Within HSE06-D3(BJ)//r2SCAN+rVV10, PH3 adsorbed on a-HfO$_2$ (6.7 OH/nm²) (surface cell area 1.19 nm²) (remark: not checked against measurements; one patch of a glass that a learned potential made) is found to have a molecular adsorption energy (negative if bound) of -0.70 eV. Tricarbonyl(1,3-cyclohexadiene)ruthenium adsorbed on a full inhibitor layer of butylphosphonic acid (bound by BuPO3H2 + OH* → PC4H10O3* + H2O; 3.4 per nm²) on a-SiO$_2$ (4.1 OH/nm²) (surface cell area 1.45 nm²) was studied in r2SCAN+rVV10 (remark: not checked against measurements; one patch of a glass that a learned potential made; the slab has a lower form), where its molecular adsorption energy (negative if bound) equals -0.77 eV. Within rev-vdW-DF2//r2SCAN+rVV10, bis(ethylcyclopentadienyl)ruthenium adsorbed on a full inhibitor layer of acetic acid (bound by AcOH + OH* → C2H3O2* + H2O; 3.9 per nm²), less one molecule per cell, on a-Ta$_2$O$_5$ (4.7 OH/nm²) (surface cell area 1.27 nm²) (remark: not checked against measurements; includes a rearrangement of the surface; one patch of a glass that a learned potential made; the slab has a lower form) is found to have a molecular adsorption energy (negative if bound) of -1.23 eV. Within rev-vdW-DF2//r2SCAN+rVV10, bis(cyclopentadienyl)ruthenium adsorbed on a full inhibitor layer of butylphosphonic acid (bound by BuPO3H2 → PC4H10O3* + ½ H2; 5.6 per nm²), less one molecule per cell, on pristine TiN(100) (surface cell area 1.78 nm²) (remark: not checked against measurements) is found to have a molecular adsorption energy (negative if bound) of -0.55 eV.